DFT results

At the rev-vdW-DF2 level, monoclinic AlBP₂ (C2/m) shows a mean first-shell distance at the P site of 1.947 Å.
According to PBE+D3(BJ), monoclinic Al₂PBr (Cm) has a mean first-shell distance at the P site of 2.333 Å.